When O interstitial close to the Si(110)/SiO₂ interface (1.2 Å into the Si from interface 2, bonded to 2 Si at charge 0, bonded to 2 Si at charge -2) is calculated with HISS (remark: one site in one model; one charge is only metastable; its rebonding leaves an atom further out short of a bond; a charge may be bound only by the small cell; the same calculation in HSE06 missed its lab check), the Fermi energy relative to the Si VBM at which charge states 0 and -1 are equally stable is 4.32 eV.
When an O vacancy near the interface of HfSiO4 on Si(001) (7.1 Å into the amorphous HfSiO4 from interface 1, the upper (001) face of Si against HfSiO4, at a site bonded to 2 Hf + 1 Si) is calculated with DFT-HSE06 (remark: one site in one model; a metastable level; this method missed its lab check), the Fermi energy relative to the Si VBM at which charge states +1 and 0 are equally stable is 0.15 eV, the (+1/0) charge transition level below the CBM of Si is 0.97 eV, the (+1/0) charge transition level above the a-HfSiO₄ VBM is 3.09 eV and the conduction band minimum of amorphous HfSiO₄ minus the (+1/0) charge transition level is 2.81 eV.